{"compound": "NaCuC2", "space_group": "#123", "system": "+1% strain along the [100] axis, no transverse cell relaxation", "method": "r2SCAN", "energy difference ΔE with respect to the unstrained lattice [meV/atom]": 0.239, "σ (uniaxial, tension positive) [GPa]": 0.446}
{"compound": "tetragonal KN3", "space_group": "#140", "system": "-3% [100] uniaxial strain", "method": "LDA", "energy difference ΔE with respect to the unstrained lattice [meV/atom]": 2.180, "σ (uniaxial, tension positive) [GPa]": -1.578}